DFT results

As2CaHfPt2 (P63/mmc) / r2SCAN / DOS at EF with SOC 0.41 per eV per atom
CaRh2Sn (Fm-3m) / r2SCAN / DOS at EF with SOC 0.28 per eV per atom
Ac4AlTe3 (Pm-3m) / r2SCAN+rVV10 / DOS at EF with SOC 0.28 per eV per atom
CuMgPdPt (F-43m) / r2SCAN / DOS at EF with SOC 0.20 per eV per atom
BaIn4Pd2Pt (R-3m) / r2SCAN / DOS at EF with SOC 0.36 per eV per atom
Pt2Cu5Zn (Pbam) / r2SCAN / DOS at EF with SOC 0.21 per eV per atom / E_coh (SOC) 4.15 eV/atom
HfIn5Y4 (P4/mmm) / r2SCAN / DOS at EF with SOC 0.45 per eV per atom
Ag3Ba3Pt2 (Cmcm) / r2SCAN / DOS at EF with SOC 0.27 per eV per atom
NPtSc3 (Pm-3m) / r2SCAN / DOS at EF with SOC 0.61 per eV per atom / E_coh (SOC) 5.80 eV/atom
Ga5HfRu6 (Cmmm) / r2SCAN / DOS at EF with SOC 0.77 per eV per atom
La2NpZrN4 (P2/m) / r2SCAN / DOS at EF with SOC 0.41 per eV per atom
AuInLa3Mg2Pt2 (Amm2) / r2SCAN / DOS at EF with SOC 0.71 per eV per atom
NpAu2Si2 (I4/mmm) / r2SCAN / DOS at EF with SOC 0.26 per eV per atom
MoS2Te4W2 (P3m1) / r2SCAN+rVV10 / DOS at EF with SOC 0.06 per eV per atom
Co4IrNi7 (P-1) / r2SCAN / DOS at EF with SOC 0.86 per eV per atom / E_coh (SOC) 4.74 eV/atom
Hf6NiTe2 (P-62m) / r2SCAN / DOS at EF with SOC 0.46 per eV per atom
C10H10AuN2O2S8 (P21/c) / r2SCAN+rVV10 / DOS at EF with SOC 0.13 per eV per atom
PtRhZn4 (C2/m) / r2SCAN / DOS at EF with SOC 0.29 per eV per atom / E_coh (SOC) 3.13 eV/atom
MgZr6Bi (Amm2) / r2SCAN / DOS at EF with SOC 0.92 per eV per atom
Mo2Co5Ir (Amm2) / r2SCAN / DOS at EF with SOC 0.57 per eV per atom
Al4Ga2LaPt (P4/mmm) / r2SCAN / DOS at EF with SOC 0.21 per eV per atom
Bi3Mg (Imm2) / r2SCAN+rVV10 / DOS at EF with SOC 0.55 per eV per atom
AlAu3Ge4Sr2 (P-4m2) / r2SCAN / DOS at EF with SOC 0.26 per eV per atom
BaGaBi2 (C2/c) / r2SCAN+rVV10 / DOS at EF with SOC 0.49 per eV per atom
AgPt2Si4 (R-3m) / r2SCAN / DOS at EF with SOC 0.27 per eV per atom
N6Sr3UZr2 (C2/m) / r2SCAN / DOS at EF with SOC 0.23 per eV per atom
AlAu3Gd3Mg2 (Amm2) / r2SCAN / DOS at EF with SOC 0.60 per eV per atom
As2TeZr (Pm) / r2SCAN+rVV10 / DOS at EF with SOC 0.008 per eV per atom
AuPt8Sr3 (R3m) / r2SCAN / DOS at EF with SOC 0.66 per eV per atom
NiPd2Sc3Sn3 (P-62m) / r2SCAN / DOS at EF with SOC 0.26 per eV per atom
Ga5P3Te3 (Pmm2) / r2SCAN+rVV10 / DOS at EF with SOC 0.03 per eV per atom
K3La2PaS6 (C2/m) / r2SCAN+rVV10 / DOS at EF with SOC 0.56 per eV per atom